At the DFT-r2SCAN level, the F_C defect in 4H-SiC (4H polytype, hexagonal C site, charge state +1, F relaxed off-center) shows a distance r(F–Si) to the nearest Si (counting atoms neighbouring F or its initial position) of 1.77 Å, a F–Si bond-stretching force constant (closest Si atom among the neighbours of F and of its original site) of 4.3 eV/Å², a fluorine–silicon separation (2nd closest Si atom neighbouring F or its initial position) of 1.83 Å, a spring constant for stretching between fluorine and the 2nd closest silicon atom adjacent to it or to its initial position of 1.1 eV/Å², a distance r(F–C) to the nearest C (counting atoms neighbouring F or its initial position) of 2.47 Å and a F–C bond-stretching force constant (closest C atom among the neighbours of F and of its original site) of 4.8 eV/Å².
According to DFT-PBEsol, the F_Si defect in Si (neutral charge state, 1 unpaired electron, off-site F, resembling a vacancy–interstitial pair) (remark: rough, as its spin state depends on the k-points) has a distance r(F–Si) to the nearest Si (counting atoms neighbouring F or its initial position) of 1.66 Å, an interatomic distance from F to each of its 2nd to 3rd nearest Si among the neighbours of F and of its original site of 2.74 Å and a fluorine–silicon separation for the 4th closest Si in the combined coordination environment of F and its unrelaxed site of 2.84 Å.